According to DFT-LDA, Na₃LiH₄ (Pm3̄m) has a calculated Eg of 3.3 eV.
According to DFT-LDA, the (100) surface of CaBe₂Ge₂ (P4/nmm) (8.1 Å film) has a calculated Eg of 0.0 eV.
According to HSE03, Sc2InGaAl2N6 (Amm2) has a calculated Eg of 1.6 eV.
At the HSE06+D3(BJ) level, wurtzite CdSe (P63mc) shows a calculated Eg of 1.5 eV. Measurements on it find a band gap of 1.75 eV (wurtzite, 298 K).
At the PBE+D3(BJ) level, a sheet of SnPt2Se6 (C2/m) (1 layer) shows a calculated Eg of 1.0 eV.
According to rSCAN, tantalum mononitride (I4₁md) has a calculated Eg of 0.7 eV. In experiments on TaN (ε, hexagonal B35), the band gap is 0 eV (a metal, no gap).
According to HSE, MnMoN₂ (P6₃/mmc) has a calculated Eg of 0.0 eV.
At the GGA-PBEsol level, Hf₂SnSiO₈ (I4̄m2) shows a calculated Eg of 3.5 eV.